formula	system	functional	remark	result
dangling bond on a Ga atom bonded to three N, with F added, near the interface of Si3N4 on the polar orientations of Al0.25Ga0.75N	0.6 Å into Al0.25Ga0.75N from its metal-face (0001) plane, which forms interface 1 with Si3N4	HISS	one site in one model; a metastable level in HSE06; the glass itself may hold the carrier; a lower structure may be missing; the passivant also bonds to other atoms; involves a charge at which the stack's own anions bond to each other; the carrier is trapped on other atoms nearby; the same calculation in HSE06 missed its lab check	+2/+1 trap level above the Al0.25Ga0.75N valence band edge 0.91 eV
substitutional N on the O site near the interface of Al2O3 on Al0.25Ga0.75N(0001)	1.0 Å into amorphous Al2O3 from interface 1, Ga face (0001) of Al0.25Ga0.75N against Al2O3, site bonded to 2 Al + 1 Ga	HISS	one site in one model; a nearby site is lower; a lower state of another sort isn't counted; includes a wider rearrangement of the stack; not converged with the cell's size; the same calculation in HSE06 missed its lab check	+4/+3 trap level above the Al0.25Ga0.75N valence band edge 0.80 eV; +3/+2 trap level above the Al0.25Ga0.75N valence band edge 1.04 eV
interstitial H near the interface of SiO2 on the polar faces of Al0.25Ga0.75N	4.8 Å into the Al0.25Ga0.75N from interface 2, the N face, (000-1), of Al0.25Ga0.75N against SiO2, bonded to 1 N at charge +1, bonded to 3 Al at charge -1	TASK	one site in one model; a metastable level in HSE06; the same calculation in HSE06 missed its lab check	+1/0 trap level above the Al0.25Ga0.75N valence band edge 3.44 eV; 0/-1 trap level above the Al0.25Ga0.75N valence band edge 1.10 eV